First-principles data

Experimentally, unstrained Ti3Au (A15, Pm-3n) has a band gap of 0 eV (a metal, no gap). According to BEEF-vdW, Ti3Au (space group P4/mmm) (+1% biaxial strain in the (001) plane) has a computed band gap of 0.00 eV.

According to HISS, Hf3S4Te2 (space group C2/m) (under biaxial strain of -2% in the (100) plane) has a computed band gap of 0.00 eV.

At the HSE06 level, Sr2OTe (space group P4/nmm) shows a computed band gap of 2.84 eV.

At the HSEsol level, Tl2SrPbBr6 (space group R3) shows a computed band gap of 4.22 eV.

According to DD-r2SCANH, Ag2ZnGeS3Te (space group Cm) has a computed band gap of 1.20 eV.

According to PBEsol, Ba2Zn4Al2SiGe (space group Amm2) ([001] axis strained uniaxially by -2.25%) has a computed band gap of 0.00 eV.

According to evGW0@PBEsol, CsHf2N3 (space group P-3m1) has a computed band gap of 1.97 eV.

According to HSE06, CsK2At3 (space group P-3m1) has a computed band gap of 3.87 eV.